{"compound": "Cr2Co2NiPt3", "space_group": "Fmmm", "method": "DFT-PBEsol", "remark": "doubtful", "volume [Å³ per atom]": 12.7}
{"compound": "Ti₅AlPb₂ intermetallic", "space_group": "I4/mcm", "method": "DFT-PBEsol", "volume [Å³ per atom]": 18.1}
{"compound": "ZrTi₆Sn₃Si (zirconium titanium tin silicide)", "space_group": "R3m", "method": "DFT-PBEsol", "volume [Å³ per atom]": 17.9}
{"compound": "WPt₅Cu₄ intermetallic", "space_group": "P4/mmm", "method": "DFT-PBEsol", "volume [Å³ per atom]": 13.6}
{"compound": "Ni3Ga2Al", "space_group": "P-3m1", "method": "DFT-r2SCAN", "volume [Å³ per atom]": 11.8}
{"compound": "HfTa", "space_group": "Pm-3m", "method": "HISS", "volume [Å³ per atom]": 20.3}
{"compound": "BeCd₄MgS₃Te₃", "space_group": "Cm", "method": "DFT-PBEsol", "volume [Å³ per atom]": 26.6}
{"compound": "Mn₄CuO₈ (manganese copper oxide)", "space_group": "C2/m", "method": "DFT-PBEsol", "volume [Å³ per atom]": 10.6}
{"compound": "Cr2Co5Ir", "space_group": "I4/mmm", "method": "MACE-MPA-0 (machine-learned potential)", "volume [Å³ per atom]": 11.6}
{"compound": "ordered GaSe₀.₇₅S₀.₂₅", "space_group": "Cm", "method": "rev-vdW-DF2", "volume [Å³ per atom]": 24.2}
{"compound": "HfSc₅Ru₄Ni₂ intermetallic", "space_group": "I4/mmm", "method": "DFT-r2SCAN", "volume [Å³ per atom]": 16.1}
{"compound": "Sc3RhCo2Ge3", "space_group": "Amm2", "method": "DFT-r2SCAN", "volume [Å³ per atom]": 15.5}